| crystal | case | method | remark | result |
|---|---|---|---|---|
| bare TiN(100) | surface Ti atom (bonded to 5 N, and to Cl of the adsorbate; 0.1 Å below the adsorbate-free surface's top heavy atom; one of 2 alike) beside the adsorbed product of the step TiCl3* → TiCl2* + Cl* (earlier: TiCl4 dissociates at its bond to Cl), coverage 0.86 per nm² | r²SCAN on r²SCAN+rVV10 geometries | the product may have lower forms | net Bader charge of the titanium atom in the ground state 1.82 e; final-state partial charge on Ti from Bader analysis, including the charge of the core hole 1.44 e |
| rutile titanium(IV) oxide | point defect Au$_{\mathrm{Ti}}$, charge -3, atom: Ti with 6 O at 1.82 to 2.01 Å, 3.6 Å from the defect | r2SCAN | - | net Bader charge on Ti in the ground state 2.29 e; shift in the QTAIM atomic charge of Ti from its value in the defect-free crystal -0.05 e |